First-principles data

crystal  space group  system  method  lowest ω_opt(Γ) (< 0 if imaginary) [1/cm]
CaPd2AsP3  Imm2  -1.2% biaxial strain in the (001) plane  BEEF-vdW  27.98